Task: estimate the PBEsol (partly with r2SCAN force constants) + T-matrix and Boltzmann transport result for hydrogen in an interstitial position (H_i) in B3 aluminium arsenide (+1 charge state, 1 × 10²⁰ defects per cm³, excluding phonon scattering by free carriers) (remark: the same calculation in r2SCAN missed its lab check on dopants that give free carriers; the defect's scattering is probably a little low; rough, as an atom is too loosely held to be harmonic).
Answer: lattice thermal conductivity κL at 300 K for a boundary mean free path of 20 nm 6.30 W/(m·K), lattice thermal conductivity κL at 300 K for a boundary mean free path of 100 nm 12.4 W/(m·K) and lattice thermal conductivity κL at 300 K for a boundary mean free path of 1000 nm 18.0 W/(m·K)

Task: estimate the r²SCAN result for polar Pca2₁ Hf0.5Zr0.5O2 containing Be on 3.12% of cation sites together with compensating O-site vacancies on 1.56% of O sites (zero external stress, single Zr16Hf15BeO63 SQS cell, concerted ferroelectric switching by O migration across the cation layers via Pbcm) (remark: the same calculation in r2SCAN+rVV10 missed its lab check; real films switch at far lower fields).
Answer: Ec (intrinsic, max. path slope, forward) 15.3 MV/cm and intrinsic Ec from the steepest slope of the path (backward) 15.3 MV/cm

Task: estimate the r²SCAN result for an O atom (bonded to 2 Ga and 1 Zn; 3.49 Å from the defect) at interstitial H (charge -1; as a hydroxyl; nearest metals Ga at 2.4 Å, Zn at 2.6 Å, In at 2.8 Å, In at 2.9 Å and Ga at 3.2 Å) in amorphous In-Ga-Zn oxide (In:Ga:Zn = 1:4:1) (remark: such values missed their lab check; a learned potential made the glass; metals trap two of the electrons, and in HSE06 such forms are almost never as stable as charge +1).
Answer: ¹⁷O C_Q 6.35 MHz and quadrupole asymmetry parameter η 0.69

Task: estimate the ωB97M-V without VV10//ωB97X-D3(BJ) result for gaseous TaO(OMe) (name: methoxooxotantalum) (remark: not checked against measurements; spin-contaminated).
Answer: α_iso (static, electronic) 12.6 Å^3

Q: What does r2SCAN ΔSCF give for lithium incorporated on the zinc sublattice next to an oxygen vacancy (LiZn–VO) in wurtzite zinc(II) oxide (charge -1, atom: Zn with 3 O at 2.02 Å and 2 Zn at 2.67 to 2.68 Å, 1.7 Å from the defect) (remark: such values missed their lab check, which had only other elements)?
A: The Zn 2p core-level binding energy shift from the defect-free crystal is -0.12 eV, the initial-state contribution to the Zn 2p core-level shift relative to the perfect crystal is 0.51 eV and the final-state contribution to the Zn 2p core-level shift relative to the perfect crystal is -0.63 eV.

Task: estimate the HSE result for P on Si's site next to interstitial O in 4H-SiC [P63mc] (4H polytype, charge 0, spin 1/2, on the hexagonal site of Si, about Cs symmetry, nucleus: P with 1 O at 1.59 Å and 3 C at 1.81 to 1.83 Å, part of the defect and with the most spin) (remark: this charge is never the stable one; the isotropic part lacks core polarization).
Answer: ³¹P Fermi contact hyperfine constant 472 MHz and ³¹P anisotropic hyperfine coupling constant b (A∥ = a + 2b) 90.7 MHz

Q: What does ωB97M-V/SMD//B3LYP-D4 with no outer waters give for the aqueous complexation reaction Co(H2PO4)(H2O)5⁺ + H2PO4⁻ = Co(H2PO4)2(H2O)4⁰ + H2O (ligand, in any protonation state: phosphate) (remark: this method missed its lab check; the method's mean absolute error on like measurements is 8.1 log units)?
A: The binding constant expressed as log10 K at 25 °C is 7.4 and the standard Gibbs free energy of reaction at 25 °C is -42.5 kJ mol⁻¹.

Task: estimate the HISS + transition-state theory with r2SCAN prefactors result for two H trapped at one O vacancy in amorphous In–Ga–Zn–O with an In:Ga:Zn cation ratio of 3:1:1 (mean across sites) (remark: a learned potential made the glass; not checked against measurements; a larger cell would probably lower r2SCAN's barrier at most sites).
Answer: log10 hop frequency per second over the lowest barrier taking two H bonded to metals to H2, charge 0, 100 °C -4.1, log10 hop frequency per second over the lowest barrier taking two H bonded to metals to H2, charge 0, 250 °C 0.9 and log10 hop frequency per second over the lowest barrier taking two H bonded to metals to H2, charge 0, 400 °C 3.6